DFT results

AgSn2Sb3 (Cc), Si substituting for Sn (site 2 of 2), 1 in 12 | DFT (PBEsol) | density of states within about 0.4 eV of the Fermi level: 0.182 states/eV per atom
Fe$_2$CoPt$_9$ (P4/mmm), neutral v$_\text{Co}$, periodic cell with 48 atoms | BEEF-vdW (remark: not the ground state) | density of states within about 0.4 eV of the Fermi level: 1.089 states/eV per atom | spin polarisation near the Fermi level: -34.09 % | largest spin moment on one atom: 3.234 μB
Sc$_4$CNSe$_2$ (P2/m), neutral v$_\text{C}$, periodic cell with 32 atoms | r2SCAN meta-GGA | density of states within about 0.4 eV of the Fermi level: 0.339 states/eV per atom
ScSeS (P21), (100) surface, 14.7 Å film | HSE06 hybrid DFT (remark: doubtful: the cells may differ in a second way, such as a distortion that only some of them made, so their differences needn't come from the stated change) | electron affinity: 3.57 eV
BaZrP$_2$ (R$\bar{3}$m), (11$\bar{2}$0) facet, slab thickness = 5.9 Å | r2SCAN meta-GGA | work function: 3.39 eV
CsSnGaF$_6$ (P1), neutral v$_\text{F}$ (site 1 of 6), 27-atom supercell, referenced to the pure elements | DFT (PBEsol) | formation energy: 5.18 eV
Hf$_3$Fe$_2$Ni (P4/mmm), neutral Ni$_\text{Fe}$, 24-atom supercell, referenced to the pure elements | r2SCAN meta-GGA | formation energy: -0.52 eV
W$_3$MoS$_4$Se$_2$Te$_2$ (P3m1), Cl$_\text{S}$ (site 4 of 4), site fraction 1/16 | rVV10 | substitution energy: 1.33 eV